Computed values

MoBe3 (space group R-3m) by DFT (r2SCAN) => atomic volume 9.6 Å³/atom
LiScSe2 (space group I-42d) by DFT (r2SCAN) => atomic volume 26.5 Å³/atom